DFT results

bare Ru(0001), RuO4 adsorbed on a full inhibitor layer of benzaldehyde (bound by benzaldehyde → C7H5O* + ½ H2; 2.5 per nm²), less one molecule per cell,, 1.57 nm² cell | r2SCAN+rVV10 (remark: the adsorbed precursor has a lower state, perhaps behind a barrier) | shortest distance from the molecule's O to the surface's Ru 1.92 Å | height of the precursor's Ru above the undisturbed layer's top heavy atom 0.5 Å | net Bader charge of the adsorbed molecule -1.91 e